Simulation summary

HSE06, on the structure from r2SCAN, of the electrons alone, at long wavelengths run on Sr8Be2GeSi5B4O28 (P-4, tetragonal) finished: refractive index from the HSE06 hybrid functional = 1.689, HSE06 birefringence = 0.004
HSE06, on the structure from r2SCAN+U, of the electrons alone, at long wavelengths run on YTiO3 (P2_1, monoclinic) finished: refractive index from the HSE06 hybrid functional = 2.445, HSE06 birefringence = 0.613
HSE06, on the structure from B3LYP, of the electrons alone, at long wavelengths run on rutile GeO2 (P42/mnm) finished: refractive index from the HSE06 hybrid functional = 1.980, HSE06 birefringence = 0.085; vs expt.: refractive index 2.05 (tetragonal, rutile); GeO2 (hexagonal, P3121): size of the birefringence 0.04
HSE06, on the structure from HSEsol, of the electrons alone, at long wavelengths run on K3V4O10(BO3) (P3) finished: refractive index from the HSE06 hybrid functional = 1.861, HSE06 birefringence = 0.359
HSE06, on the structure from r2SCANh, of the electrons alone, at long wavelengths run on Pb4La4Ti7O24 (P1, triclinic) finished: refractive index from the HSE06 hybrid functional = 2.376, HSE06 birefringence = 0.098
HSE06, on the structure from r2SCAN+rVV10, of the electrons alone, at long wavelengths run on Zr3SeS5 (P31m, trigonal) finished: refractive index from the HSE06 hybrid functional = 2.769, HSE06 birefringence = 0.775
HSE06, on the structure from r2SCANh, of the electrons alone, at long wavelengths run on LiGaAl3P3S2 (Cmc2_1, orthorhombic) finished: refractive index from the HSE06 hybrid functional = 2.434, HSE06 birefringence = 0.188
HSE06, on the structure from r2SCAN+U, of the electrons alone, at long wavelengths run on TlBiNiMnO6 (Pc, monoclinic) finished: refractive index from the HSE06 hybrid functional = 2.687, HSE06 birefringence = 0.057
HSE06, on the structure from r2SCAN+rVV10, of the electrons alone, at long wavelengths run on rock salt lead(II) telluride finished: refractive index from the HSE06 hybrid functional = 4.686, HSE06 birefringence = 0.000; vs expt.: refractive index 5.48 (at 18520 nm)
HSE06, on the structure from r2SCANh, of the electrons alone, at long wavelengths run on baddeleyite-type TiO2 (P21/c) finished: refractive index from the HSE06 hybrid functional = 2.469, HSE06 birefringence = 0.108; vs expt.: TiO2 (phase not stated): refractive index 2.58; TiO2 (rutile, P42/mnm): size of the birefringence 0.287 (at 589 nm)
HSE06, on the structure from r2SCAN+U, of the electrons alone, at long wavelengths run on Bi2NiMnO6 (P21/c) finished: refractive index from the HSE06 hybrid functional = 2.705, HSE06 birefringence = 0.086
HSE06, on the structure from r2SCAN, of the electrons alone, at long wavelengths run on Li8Mg4Hg3ZnP8 (P-4, tetragonal) finished: refractive index from the HSE06 hybrid functional = 2.904, HSE06 birefringence = 0.006
HSE06, on the structure from r2SCAN, of the electrons alone, at long wavelengths run on BAsO3 (P2_12_12_1, orthorhombic) finished: refractive index from the HSE06 hybrid functional = 1.664, HSE06 birefringence = 0.089
HSE06, on the structure from r2SCAN+U, of the electrons alone, at long wavelengths run on MnO2 (manganese dioxide) (Pbcn, orthorhombic) finished: refractive index from the HSE06 hybrid functional = 2.919, HSE06 birefringence = 0.188; vs expt.: MnO2 (pyrolusite, P42/mnm): refractive index 2.4 (at 589 nm)
HSE06, on the structure from HSEsol, of the electrons alone, at long wavelengths run on YTa2O5N (Pc, monoclinic) finished: refractive index from the HSE06 hybrid functional = 2.226, HSE06 birefringence = 0.024
HSE06, on the structure from r2SCAN+U, of the electrons alone, at long wavelengths run on α-Fe2O3 (R-3c) finished: refractive index from the HSE06 hybrid functional = 2.474, HSE06 birefringence = 0.116; vs expt.: refractive index 2.988 (hematite), size of the birefringence 0.28 (haematite, at 589 nm)
HSE06, on the structure from r2SCANh, of the electrons alone, at long wavelengths run on IrTa3O9 (P6_322, hexagonal) finished: refractive index from the HSE06 hybrid functional = 2.361, HSE06 birefringence = 0.134
HSE06, on the structure from r2SCAN+U, of the electrons alone, at long wavelengths run on AlVO4 (aluminium vanadate) (C2/m, monoclinic) finished: refractive index from the HSE06 hybrid functional = 2.086, HSE06 birefringence = 0.235
HSE06, on the structure from r2SCANh, of the electrons alone, at long wavelengths run on MgTiMoO6 (P3, trigonal) finished: refractive index from the HSE06 hybrid functional = 2.117, HSE06 birefringence = 0.435